O8PbU3 (P-1, #2) | r2SCAN+U | formation energy: -3.19 eV/atom
AlAuCu2S4 (I-42m, #121) | r2SCAN meta-GGA | formation energy: -0.49 eV/atom
AgAuB2Pt6 (P6/mmm, #191) | r2SCAN meta-GGA | formation energy: -0.21 eV/atom
Ca2In5Sn (Pbam, #55) | r2SCAN meta-GGA | formation energy: -0.41 eV/atom
NaYSiO4 (Pnma) | r2SCAN meta-GGA | formation energy: -3.22 eV/atom
Cl5CuNp (C2/c, #15) | r2SCAN+rVV10 | formation energy: -1.72 eV/atom
CuZn3 (Pmm2, #25) | r2SCAN meta-GGA | formation energy: -0.07 eV/atom; vs measured: CuZn3 (phase not stated): formation enthalpy -30.1 kJ/mol, or -0.0781 eV/atom (298 K)
Ni7P2Sb (I4/mmm, #139) | r2SCAN meta-GGA | formation energy: -0.39 eV/atom
Ba2Co3N2 (Cmce) | r2SCAN meta-GGA | formation energy: -0.39 eV/atom
full-Heusler Fe2SiTi | r2SCAN meta-GGA | formation energy: -0.53 eV/atom
La2NaPaSe6 (R3, #146) | r2SCAN+rVV10 | formation energy: -1.87 eV/atom
CdPS4Tl (P2_1/m, #11) | r2SCAN+rVV10 | formation energy: -0.51 eV/atom